r2SCAN+rVV10 run on slab model of the orthorhombic Pca21 Hf0.5Zr0.5O2 (101) surface (free-standing, 4 cation layers), polar axis c, Hf and Zr in alternate planes, with 1 × (OH⁻ added on the positive face and H⁺ added on the negative face) per 37 Å² cell (remark: not checked against measurements) finished: effective coordination number in cation layer 1, counted from the positively polarized surface = 5.1, effective coordination number in cation layer 2, counted from the positively polarized surface = 6.6, effective coordination number in cation layer 3, counted from the positively polarized surface = 6.6, effective coordination number in cation layer 4, counted from the positively polarized surface = 5.1
r2SCAN+rVV10 run on free-standing (112) slab of tetragonal (P42/nmc) HfO2 with 8 cation layers, indexed on a 3.6 × 3.6 × 5.2 Å cell, with 1 × (O replaced by 2 Cl) on each face per 36 Å² cell (remark: not checked against measurements; it may have no barrier to the lower form; only metastable) finished: effective coordination number (ECoN) of cation layer 1, counted from the surface (average of the two surfaces) = 5.6, effective coordination number (ECoN) of cation layer 2, counted from the surface (average of the two surfaces) = 6.1, effective coordination number (ECoN) of cation layer 3, counted from the surface (average of the two surfaces) = 7.1, effective coordination number (ECoN) of cation layer 4, counted from the surface (average of the two surfaces) = 6.6
r2SCAN+rVV10 run on slab model of the orthorhombic Pca21 ZrO2 (111) surface (free-standing, 10 cation layers), polar axis c, bare (remark: not checked against measurements) finished: effective coordination number in cation layer 1, counted from the positively polarized surface = 5.4, effective coordination number in cation layer 2, counted from the positively polarized surface = 6.7, effective coordination number in cation layer 3, counted from the positively polarized surface = 6.6, effective coordination number in cation layer 4, counted from the positively polarized surface = 6.5, effective coordination number in cation layer 5, counted from the positively polarized surface = 6.5, effective coordination number in cation layer 6, counted from the positively polarized surface = 6.5